Simulation summary

[r²SCAN+rVV10] Ag2Ba2AsP [P-6m2, No. 187], at T = 600 K: lattice contribution to the thermal conductivity along a within one grain of size 100 nm = 1.3 W m⁻¹ K⁻¹, single-grain lattice thermal conductivity κ_l (b axis, 100 nm grain) = 1.3 W m⁻¹ K⁻¹, phonon thermal conductivity in the c direction inside one 100 nm grain = 1.1 W m⁻¹ K⁻¹
[r2SCAN] luzonite-type In0.25Ga0.75As: Frohlich parameter (hole) = 0.17, electron polaron coupling constant α = 0.054
[r2SCAN] SrCa2ZnF8 [P2/m]: strongest IR peak position = 259 cm⁻¹, intensity of the strongest IR band = 693 km/mol, sum of infrared (IR) band intensities = 2994 km/mol, highest LO frequency of the IR-active modes = 460 cm⁻¹
[r²SCAN+rVV10 and r²SCAN] ordered MoSe0.5S1.5 [P3m1, No. 156]: effective e_33 along the optimum direction = 0.13 C/m², max. longitudinal piezo coefficient d = 2.6 pC/N, maximum shear piezoelectric response d_shear = 2.0 pC/N, hydrostatic piezoelectric strain coefficient (magnitude) = 2.5 pC/N, max. longitudinal piezo voltage constant g = 48.0 mV m/N, maximum thickness-mode electromechanical coupling coefficient k_t² = 0.6 %
[r2SCAN] Mg2SrBa3Si4O14 [Cm, No. 8]: main Raman peak position = 890 cm⁻¹, percentage share of the strongest Raman line in the spectrum's area = 19, Raman efficiency of the strongest peak = 15 ×10⁻⁹ per cm per sr, combined scattering efficiency of all Raman-active modes = 79 ×10⁻⁹ per cm per sr, average ion-clamped dielectric constant = 2.80
[HSE06 + SOC] Ti6Li2O13 [C2/m, No. 12], holes (remark: The holes are so heavy that they may hop rather than move in bands, which the calculation assumes): Seebeck coefficient (1e+18 cm⁻³ doping, 900 K) = 858 uV/K, Seebeck coefficient (1e+19 cm⁻³ doping, 900 K) = 660 uV/K, Seebeck coefficient (1e+20 cm⁻³ doping, 900 K) = 462 uV/K, Seebeck coefficient (1e+21 cm⁻³ doping, 900 K) = 264 uV/K
[r2SCAN] GaRuMoLi [F-43m, No. 216], at T = 300 K: frequency below which phonons contribute 50% of κ_L = 105 cm⁻¹, frequency below which phonons contribute 90% of κ_L = 185 cm⁻¹
[r2SCAN] AgCu7 [P4/mmm, No. 123]: electron–phonon coupling constant λ = 0.14, proportion of the total e-ph coupling strength λ carried by the three lowest-lying branches = 19 %, T_c = 0.00 K, superconducting critical temperature T_c (anisotropic calculation) = 0.00 K, electronic specific heat coefficient γ including electron-phonon enhancement = 6.1 mJ/(K² mol of formula units), Fermi-level density of states g(E_F) summed over spin = 0.28 per eV per atom
[r²SCAN+rVV10] Ba3SeF3 [R-3, No. 148]: single-axis rms displacement u_rms (Ba, 298 K) = 0.105 Å, single-axis rms displacement u_rms (Se, 298 K) = 0.106 Å, single-axis rms displacement u_rms (F, 298 K) = 0.128 Å
[HSE06 + SOC] orthorhombic CdP2, holes: Seebeck coefficient (1e+18 cm⁻³ doping, 300 K) = 508 uV/K, Seebeck coefficient (1e+19 cm⁻³ doping, 300 K) = 314 uV/K, Seebeck coefficient (1e+20 cm⁻³ doping, 300 K) = 149 uV/K, Seebeck coefficient (1e+21 cm⁻³ doping, 300 K) = 80 uV/K
[r2SCAN] PuPO4 [P21/c, No. 14]: mean on-site interatomic force constant (IFC) for Pu = 191 N/m, mean on-site interatomic force constant (IFC) for P = 997 N/m, mean on-site interatomic force constant (IFC) for O = 327 N/m
[r²SCAN + SOC] wurtzite-derived Mg2SbN3, electron carriers: Seebeck coefficient (1e+18 cm⁻³ doping, 900 K) = -456 uV/K, Seebeck coefficient (1e+19 cm⁻³ doping, 900 K) = -263 uV/K, Seebeck coefficient (1e+20 cm⁻³ doping, 900 K) = -103 uV/K